{"compound": "KOH·4H2O", "space_group": "P1, #1", "system": "no spin", "method": "r²SCAN+rVV10", "heat of formation [eV/atom]": -1.16}
{"compound": "AgPdF3", "space_group": "R-3c", "method": "r2SCAN", "heat of formation [eV/atom]": -1.32}